{"formula": "Co4CuGa5(110) slab", "sg": "P4/mmm", "case": "8.0 Å film", "xc": "HSE06", "magnetic moment per atom [μ_B/atom]": 0.6}